DFT results

1. ordered PbGe2.5Si2.5 [No. 156], (0001) plane strained biaxially by +0.8%: PBEsol mean atomic volume 24.4 A^3/atom